substitutional La at the Ti site in an amorphous Al₂O₃ stack between TiN(001) electrodes with 5.2 extra O/nm², 1.4 Å from the electrode's outer plane at interface 1, at a site bonded to 5 N + 1 O, 8.6×10¹³ per cm² by DFT-HSE06 (remark: one site in one model; the defect moves or rebonds away from this site) → Bader charge on La 2.14 e
amorphous form of Ga₂O₃, O atom (neighbours Ga at 1.84 Å (which has 4 O), Ga at 1.90 Å (5 O), Ga at 2.01 Å (5 O)), defect-free, quenched sample 7, 1 eV broadening, energy scale calibrated to ZnO's measured peak by r2SCAN with half a core hole (remark: such values missed their lab check; a learned potential made the glass) → onset energy of the oxygen K-edge NEXAFS spectrum at the 0.25 Mb level 532.30 eV, intensity-weighted mean energy of the O K-edge absorption (528–548 eV) 539.58 eV, location of the 1st of 4 maxima in the O K-edge absorption cross-section 533.8 eV, photon energy of O K-edge absorption peak 2 of 4 536.8 eV, position of the 3rd of 4 oxygen K-edge X-ray absorption peaks 540.1 eV, O K-edge XAS peak position (4th of 4 peaks) 544.6 eV
substitutional C on an O site near the amorphous SiO₂/amorphous InGaZnO₄ interface, 4.0 Å into the amorphous InGaZnO4 from interface 1 by DFT-r2SCAN (remark: one site in one model; one charge is only metastable; the glass itself may hold the carrier; includes a wider rearrangement of the stack; an unsure charge correction; the same calculation in HSE06 missed its lab check) → thermodynamic transition level ε(+5/+4) relative to the valence band maximum of amorphous InGaZnO₄ -0.18 eV
a regular Al-O bond near the interface of amorphous Al2O3 on amorphous SiO2, 0.1 Å into the amorphous Al2O3 from interface 2, total charge 0, reaction: Al-O + H2 → Al-H + H-O by HSE06 + transition-state theory with a kT/h prefactor (remark: one path at one site in one model; the bonds that change differ from those named; more than one step, with one saddle converged; not checked against measurements) → log10(kf/s⁻¹) with zero-point energy correction at 125 °C -10.6, log10(kf/s⁻¹) with zero-point energy correction at 400 °C -0.8, log10 of the ZPE-corrected reverse rate constant in s⁻¹ at 125 °C -0.3, log10 of the ZPE-corrected reverse rate constant in s⁻¹ at 400 °C 5.3
interstitial O near the interface of amorphous Al2O3 on β-Ga2O3(-201), 0.7 Å into the β-Ga2O3 from interface 1, bonded to 1 Al + 1 Ga + 1 O at charge +1, bonded to 3 Al at charge -2 by DFT-HSE06 (remark: one site in one model; this method missed its lab check) → vertical level above valence band of β-Ga2O3 (charge +1 to 0) 3.13 eV, relaxation energy after the vertical transition from charge +1 to 0 1.84 eV, mass-weighted structural difference between the equilibrium geometries in charge states +1 and 0 3.0 amu^½ Å
C-type yttrium sesquioxide, nearest-neighbor N_O–v_O pair, charge +1, C1 symmetry, atom: the defect's N, with 4 Y as neighbours by DFT-r2SCAN → single-atom spring constant k_max along the stiffest direction with all other atoms clamped 19.8 eV/Å², on-site force constant along the intermediate principal axis (all other atoms fixed) 10.5 eV/Å², minimum principal value of the onsite force-constant tensor Φii (all other atoms clamped) 5.06 eV/Å²
reaction Al(EtCp)Cl2* → Al(EtCp)Cl* + Cl* on Al-terminated NiAl(100) by RPBE//rev-vdW-DF2 → energy of the activated complex relative to the reactant in the gas phase -1.21 eV
Mn-for-Ni substitution at the Σ5 (310)[001] STGB of fluorite NiSi₂, substituting on the most open Ni site, one solute atom per 0.92 nm² by DFT-r2SCAN (remark: not checked against measurements) → impurity segregation energy with respect to a substitutional lattice site in bulk NiSi₂ (negative if bound) 0.83 eV